DFT-r2SCAN predicts that La2NiZn7 in P-4m2, no. 115 has a ρλ along the worst axis of 21.6 ×10⁻¹⁶ Ω m².

DFT-r2SCAN predicts that Zr3Ir2CuZn2Al in Amm2 has a ρλ along the worst axis of 37.9 ×10⁻¹⁶ Ω m².

DFT-r2SCAN gives Ta8W2Mo in C2/m, no. 12 a ρλ along the worst axis of 9.11 ×10⁻¹⁶ Ω m².

DFT-r2SCAN gives Sr3Mg4Si4 in Immm a ρλ along the worst axis of 538 ×10⁻¹⁶ Ω m².